{"compound": "amorphous InGaZnO4 cooled from the melt at 3 K/ps", "system": "O atom (bonded to 1 In, 1 Ga and 1 Zn; 3.34 Å from the defect) at interstitial H (charge -1; as H on metal; nearest metals Zn at 1.8 Å, In at 2.0 Å, In at 2.4 Å, Ga at 2.7 Å and Ga at 2.7 Å)", "method": "r2SCAN meta-GGA", "remark": "such values missed their lab check; a learned potential made the glass; usually not the lowest form at this charge", "C_Q (e²qQ/h) of ¹⁷O [MHz]": 4.66, "asymmetry parameter of the nuclear quadrupole interaction": 0.83}
{"compound": "amorphous oxide with a metal composition of In:Ga:Zn = 2:1:1", "system": "O atom (bonded to 4 In; 3.28 Å from the defect) at interstitial H (charge +1; as a hydroxyl; nearest metals Zn at 2.5 Å, Ga at 2.5 Å, In at 2.6 Å, Ga at 2.7 Å and In at 2.8 Å)", "method": "r2SCAN meta-GGA", "remark": "such values missed their lab check; a learned potential made the glass", "C_Q (e²qQ/h) of ¹⁷O [MHz]": -3.05, "asymmetry parameter of the nuclear quadrupole interaction": 0.27}
{"compound": "amorphous oxide with a metal composition of In:Ga:Zn = 2:2:1", "system": "O atom (bonded to 2 In, 1 Ga and 1 Zn at 1.88 to 2.33 Å), pristine, quenched model 3", "method": "LAK on r²SCAN geometries", "remark": "such values missed their lab check; a learned potential made the glass; the sign means little, as η is near 1", "C_Q (e²qQ/h) of ¹⁷O [MHz]": -1.83}
{"compound": "amorphous In-Ga-Zn oxide (In:Ga:Zn = 4:2:3)", "system": "O atom (bonded to 1 In, 1 Ga and 1 Zn at 1.85 to 2.16 Å), defect-free, quenched sample 5", "method": "HSE06 on r²SCAN geometries", "remark": "such values missed their lab check; a learned potential made the glass", "C_Q (e²qQ/h) of ¹⁷O [MHz]": 4.80}
{"compound": "amorphous oxide with a metal composition of In:Ga:Zn = 2:1:3", "system": "O atom (of a hydroxyl; neighbours Zn at 1.98 Å (which has 4 O), In at 2.17 Å (4 O), In at 2.21 Å (6 O); H at 1.012 Å; 1.01 Å from the defect) at interstitial H (charge -1; as a hydroxyl; nearest metals Zn at 2.4 Å, Ga at 2.5 Å, In at 2.7 Å, In at 2.7 Å and In at 2.7 Å)", "method": "r2SCAN meta-GGA", "remark": "such values missed their lab check; a learned potential made the glass; metals trap two of the electrons, and in HSE06 such forms are almost never as stable as charge +1; includes a lasting rearrangement of the glass", "C_Q (e²qQ/h) of ¹⁷O [MHz]": -3.19, "asymmetry parameter of the nuclear quadrupole interaction": 0.38}
{"compound": "amorphous InZnO_x (In/Zn = 1/3)", "system": "O atom (bonded to 4 Zn at 1.94 to 2.22 Å), pristine, quenched model 2", "method": "r²SCAN with semicore states", "remark": "such values missed their lab check; a learned potential made the glass", "C_Q (e²qQ/h) of ¹⁷O [MHz]": 3.00}
{"compound": "amorphous GaZnO_x (Ga/Zn = 5/1)", "system": "O atom (bonded to 2 Ga and 1 Zn; 3.64 Å from the defect) at an O vacancy (charge +2; the missing O was bonded to 3 Ga and 1 Zn; nearest metals Ga at 1.9 Å, Zn at 2.4 Å, Ga at 2.4 Å, Ga at 2.5 Å and Ga at 3.2 Å)", "method": "LAK on r²SCAN geometries", "remark": "such values missed their lab check; a learned potential made the glass", "C_Q (e²qQ/h) of ¹⁷O [MHz]": 3.46}
{"compound": "amorphous GaZnO_x (Ga/Zn = 2/1)", "system": "O atom (bonded to 3 Ga at 1.83 to 1.98 Å) (the higher in coupling of 2 such), pristine, quenched model 2", "method": "r²SCAN with semicore states", "remark": "such values missed their lab check; a learned potential made the glass", "C_Q (e²qQ/h) of ¹⁷O [MHz]": 5.79}
{"compound": "amorphous oxide with a metal composition of In:Ga:Zn = 10:1:1", "system": "O atom (bonded to 4 In at 2.11 to 2.35 Å) (the lower in coupling of 2 such), pristine, quenched model 4", "method": "r2SCAN meta-GGA", "remark": "such values missed their lab check; a learned potential made the glass", "C_Q (e²qQ/h) of ¹⁷O [MHz]": 2.46, "asymmetry parameter of the nuclear quadrupole interaction": 0.31}
{"compound": "amorphous In-Ga-Zn oxide (In:Ga:Zn = 4:1:1)", "system": "O atom (bonded to 3 In and 1 Ga; 2.64 Å from the defect) at interstitial H (charge -1; as a hydroxyl; nearest metals Zn at 2.3 Å, Ga at 2.5 Å, In at 2.5 Å, Zn at 2.7 Å and Ga at 2.8 Å)", "method": "HSE06 on r²SCAN geometries", "remark": "such values missed their lab check; a learned potential made the glass; it may ionize in a larger cell; metals trap two of the electrons, and in HSE06 such forms are almost never as stable as charge +1", "C_Q (e²qQ/h) of ¹⁷O [MHz]": -2.88}
{"compound": "amorphous In-Ga-Zn oxide (In:Ga:Zn = 1:1:4)", "system": "O atom (bonded to 1 In, 1 Ga and 1 Zn; 3.76 Å from the defect) at an O vacancy holding one H (charge +1; as H on metal; the missing O was bonded to 1 Ga and 2 Zn; nearest metals Ga at 1.7 Å, Zn at 1.9 Å, Zn at 2.9 Å, Ga at 3.4 Å and Zn at 3.4 Å)", "method": "HSE06 on r²SCAN geometries", "remark": "such values missed their lab check; a learned potential made the glass", "C_Q (e²qQ/h) of ¹⁷O [MHz]": 5.36}
{"compound": "amorphous InGaO_x (In/Ga = 3/1)", "system": "O atom (bonded to 2 In and 1 Ga at 1.89 to 2.19 Å), pristine, quenched model 4", "method": "HSE06 on r²SCAN geometries", "remark": "such values missed their lab check; a learned potential made the glass", "C_Q (e²qQ/h) of ¹⁷O [MHz]": 2.63}